Crystal & System & Functional & Remark & Result \\
\hline
the reaction RhHCl2* → RhCl2* + H* on Rh(111) & - & optB88-vdW//rev-vdW-DF2 & this method puts whole depositions too far uphill & reaction energy with each species adsorbed separately -0.14 eV \\
the reaction Ru(cyclo[CH2CHCHCHCHCH])(CO)3* → Ru(CO)3* + cyclo[CH2CHCHCHCHCH]* on Ru(10-11) & - & rev-vdW-DF2 & this method puts whole depositions too far uphill; a ligand is bound by another atom than usual & reaction energy with each species adsorbed separately -0.54 eV \\
the reaction CHNH* → CNH* + H* on Si-terminated PtSi(011) (axes b < a < c) & - & r2SCAN+rVV10//rev-vdW-DF2 & not checked against measurements & reaction energy with each species adsorbed separately 0.61 eV \\
a-SiO$_2$ with 4.1 F/nm² & reaction aniline → NHPh* + H* (by N-H scission, opening one of the surface's Si-O bonds), 1.45 nm² supercell & rev-vdW-DF2//r2SCAN+rVV10 & not checked against measurements; one patch of a glass that a learned potential made; the slab has a lower form & energy of the adsorbed products relative to the separated reactants -0.21 eV \\
the reaction CH3CH(CH3)NCHCNC(CH2)CH3* → CH3CH(CH3)NCHC* + CH3C(CH2)N* on Si-terminated NiSi2(111) & - & rev-vdW-DF2 & not checked against measurements & reaction energy with each species adsorbed separately -0.04 eV \\
bare (110) face of molybdenum & reaction AlEt3 → AlEt2* + Et* (AlEt3 = triethylaluminium), 1.12 nm² supercell & optB88-vdW//r2SCAN+rVV10 & not checked against measurements & energy of the adsorbed products relative to the separated reactants -2.57 eV \\
a-Si$_3$N$_4$ with 4.3 NH$_2$/nm² and 4.3 NH/nm² & reaction [C5H7O2]* + Ru(chd)(CO)3 → [C5H7O2]Ru(chd)(CO)2* + CO (Ru(chd)(CO)3 = tricarbonyl(1,3-cyclohexadiene)ruthenium) at a full inhibitor layer of acetylacetone (enol) (bound by Hacac + NH2* → C5H7O2* + NH3; 3.4 per nm²), 1.16 nm² supercell & r2SCAN+rVV10 & not checked against measurements; its edge-sharing tetrahedra may be unusually reactive; one patch of a glass that a learned potential made; the slab has a lower form & energy of the adsorbed products relative to the separated reactants 0.61 eV; reaction energy from the separated reactants to the separated products 0.78 eV \\
CH$_3$C(C)NC(CH$_3$)NC(CH$_2$)CH$_2$* → CH$_3$C(N)NC(CH$_2$)CH$_2$* + CH$_3$CC* on Cu(111) & - & r2SCAN+rVV10//rev-vdW-DF2 & not checked against measurements & reaction energy with each species adsorbed separately 0.17 eV \\
H-covered Si(001)-2×1 with one As atom in place of the first atom's dimer partner & reaction H* + H* → H2(g) (recombinative desorption) at neighbouring atoms of two dimers in one row (Si-H and Si-H), no hydrogen adsorbed on arsenic, 2.36 nm^2 supercell & RPBE//r2SCAN+rVV10 & not checked against measurements & ΔE$_{rxn}$ (separated products) 2.10 eV; reaction energy, final state = products on the surface before desorption 2.13 eV; desorption energy of the gaseous product -0.03 eV \\
the reaction CH3NCH2CH* → CH3N* + CH2CH* on Ni/Si-terminated NiSi(111) & - & RPBE//rev-vdW-DF2 & not checked against measurements & reaction energy with each species adsorbed separately -0.51 eV \\
fluorine-terminated m-HfO$_2$(-111) with a F surface density of 18.3 nm⁻² & ligand transfer F* + AlCl3 → Cl* + AlFCl2, which hands Cl to a top Hf atom (originally bonded to 5 F and 3 O), 1.31 nm² surface cell & HSE06-D3(BJ)//r2SCAN+rVV10 & not checked against measurements; other bonds change too; the starting site has a lower form; the surface is metastable, as it has a lower form & reaction energy from the separated reactants to the separated products 0.12 eV \\
the reaction CH2* → CH* + H* on Al-terminated RuAl(100) & - & rev-vdW-DF2 & not checked against measurements & reaction energy with each species adsorbed separately 0.54 eV \\
the reaction Ir(CH2CHCH2)2* → Ir(CH2CHCH2)* + CH2CHCH2* on Si-terminated IrSi(011) (axes b < a < c) & - & RPBE//rev-vdW-DF2 & this method puts whole depositions too far uphill & reaction energy with each species adsorbed separately -0.79 eV \\
NH$_2$/NH$_3$-terminated AlN(0001), with NH$_2$ on 3/4 and NH$_3$ on 1/4 of the topmost Al atoms & reaction N-H* + MoCp2H2 → N-MoH2(C5H5)* + CpH (MoCp2H2 = bis(cyclopentadienyl)dihydridomolybdenum), 1.00 nm² supercell & HSE06-D3(BJ)//r2SCAN+rVV10 & not checked against measurements; other bonds change too; the gaseous product is hardly bound there; the polar slab has an unscreened field & energy of the adsorbed products relative to the separated reactants 1.73 eV \\
loss of one F atom from adsorbed TaF$_4$ to the surface, forming TaF$_3$* and F*, on Al-terminated Al$_3$Ta(110) & - & rev-vdW-DF2 & this method puts whole depositions too far uphill & reaction energy with each species adsorbed separately 0.27 eV \\
the reaction CH3CH2I* → C2H5* + I* on Ir(111) & - & RPBE//rev-vdW-DF2 & not checked against measurements & reaction energy with each species adsorbed separately -1.07 eV \\
Si(CH$_3$)$_2$(OH)* → Si(CH$_3$)(OH)* + CH$_3$* on W(110) & - & rev-vdW-DF2 & not checked against measurements & reaction energy with each species adsorbed separately -0.41 eV \\
otherwise H-terminated Si(001)-(2×1) & reaction GeCl2(g) → GeCl2* (addition to dangling bonds; the Ge atom bridges the two sites) at the two atoms of one dimer (bare Ge and bare Ge), 2.36 nm² surface cell & r2SCAN+rVV10 & not checked against measurements & overall reaction energy, from the separated reactants to the product -1.58 eV \\
otherwise H-passivated 4H-SiC(11-20) & reaction C2H5* → H* + C2H4(g) (β-hydride elimination; the group's β H atom goes to the Si atom that bore the alkyl) at two bonded surface atoms (Si-C2H5 and C-H), 1.07 nm² surface cell & HSE06-D3(BJ)//r2SCAN+rVV10 & not checked against measurements & ΔE$_{rxn}$ (separated products) 1.64 eV; reaction energy, final state = products on the surface before desorption 1.39 eV; desorption energy of the gaseous product 0.25 eV \\
bare TiN(100) & reaction RuO4 → RuO3* + O* at a full inhibitor layer of butylphosphonic acid (bound by BuPO3H2 → PC4H10O3* + ½ H2; 5.6 per nm²), less one molecule per cell,, 1.78 nm² cell & optB88-vdW//r2SCAN+rVV10 & not checked against measurements; a surface atom is drawn up, over an unknown barrier; its electronic state is in doubt & energy of the adsorbed products relative to the separated reactants -3.29 eV \\
amorphous Al2O3 with 7.2 OH per nm² & reaction PhPO3H2 → PC6H6O3* + H* (PhPO3H2 = phenylphosphonic acid), 1.11 nm² cell & HSE06-D3(BJ)//r2SCAN+rVV10 & not checked against measurements; one patch of a glass that a learned potential made; the slab has a lower form & energy of the adsorbed products relative to the separated reactants -2.66 eV \\
the reaction SiH3SiH2* → SiH3* + SiH2* on Ni(111) & - & RPBE//rev-vdW-DF2 & not checked against measurements & reaction energy with each species adsorbed separately -0.83 eV \\